{"compound": "NaNiO2", "space_group": "Cmcm", "system": "no spin", "method": "LDA", "calculated VBM–CBM gap [eV]": 0.00}
{"compound": "Al2Ga2InYP6", "space_group": "#8", "system": "-2.4% (010) biaxial strain", "method": "GW (G0W0 from PBE)", "calculated VBM–CBM gap [eV]": 1.88}
{"compound": "Nb6BC3", "space_group": "#38", "method": "BLYP", "calculated VBM–CBM gap [eV]": 0.00}
{"compound": "Ti2GaTlS6", "space_group": "#25", "method": "SCAN", "calculated VBM–CBM gap [eV]": 0.38}